According to r²SCAN+rVV10, the ligand transfer O* + SOCl2 → O-SOCl* + Cl*, which hands Cl to a top Ti atom (originally bonded to 5 O) on bare anatase TiO₂(101) surface (surface unit cell of 1.55 nm²) has a chlorine-titanium distance in the transition-state geometry, for the bond that forms of 2.51 Å, a sulfur-oxygen distance in the transition-state geometry, for the bond that forms of 2.09 Å, a r(S-Cl) at the TS, bond broken of 2.60 Å and a lower bound for the TS imaginary mode (magnitude) of 190 cm-1.